DFT results

| formula | space group | system | method | ΔHf [eV atom⁻¹] |
|---|---|---|---|---|
| FeRu4Al3 | P4/mmm, no. 123 | - | DFT (r2SCAN) | -0.5 |
| Ba6Bi2O11 | Cm, no. 8 | spin-unpolarized | DFT (r2SCAN) | -2.3 |
| CuTaF8 | P2_1, no. 4 | - | r2SCAN+rVV10 | -2.8 |
| Ni2Pd3Ag | P4/mmm, no. 123 | - | DFT (r2SCAN) | 0.0 |
| La4Y4Sc7AlO24 | P1, no. 1 | - | DFT (r2SCAN) | -3.8 |
| Ru3Au5 | P-3m1, no. 164 | - | DFT (r2SCAN) | 0.0 |
| LaFeSnO5 | P212121 | - | r2SCAN+U+rVV10 | -2.5 |
| Cu2CrO5 | C2/c, no. 15 | - | DFT (r2SCAN) | -1.2 |